First-principles data

Compound  System  Method  Remark  0/-2 trap level above the valence band edge of 4H-SiC [eV]  0/-2 transition level below the CBM of 4H-SiC [eV]  Thermodynamic charge-state transition energy (0/-2) measured from the valence band top of amorphous SiO₂ [eV]  E_C − E_t (0/-2, a-SiO₂) [eV]
C vacancy near the interface of SiO2 on 4H-SiC(11-20)  3.8 Å into the 4H-SiC from interface 2, at a site bonded to 4 Si  DFT-HSE06  one site in one model; includes a wider rearrangement of the stack; the carrier is trapped on other atoms nearby; this method missed its lab check  2.78  0.35  4.90  2.57